{"compound": "TiB₂", "space_group": "P6/mmm", "system": "N trapped at a vacancy of B, N coordinated by 3 B", "method": "r2SCAN meta-GGA", "N LVM energy (lowest of 3 modes, fixed host) [meV]": 48, "second-lowest of the three local vibrational mode energies of N (host atoms fixed) [meV]": 56, "ħω_max of the three N modes (fixed host) [meV]": 56}